First-principles data

Task: estimate the r2SCAN meta-GGA result for Tm5In3 (P63/mcm).
Answer: spectral reflectance R(λ) at 450 nm 44 %, spectral reflectance R(λ) at 550 nm 59 %, spectral reflectance R(λ) at 633 nm 55 % and spectral reflectance R(λ) at 650 nm 55 %

Task: estimate the r2SCAN meta-GGA result for Ca2Mg17 (R-3m).
Answer: spectral reflectance R(λ) at 450 nm 85 %, spectral reflectance R(λ) at 550 nm 84 %, spectral reflectance R(λ) at 633 nm 83 % and spectral reflectance R(λ) at 650 nm 83 %